DFT results

At the r²SCAN on HSE06 geometries level, a niobium–gallium defect pair (Nb<sub>Sn</sub>–Ga<sub>Sn</sub>) in rutile SnO<sub>2</sub> [P4<sub>2</sub>/mnm, No. 136] (charge +1, spin 1/2, about Cs symmetry, nucleus: Sn with 6 O at 2.05 to 2.09 Å, 4.85 Å from the atom with the most spin, mean of 2 alike) (remark: the isotropic part lacks core polarization) shows an isotropic ¹¹⁹Sn hyperfine coupling a of 21.1 MHz and an axial ¹¹⁹Sn hyperfine coupling b (A∥ = a + 2b) of -0.40 MHz.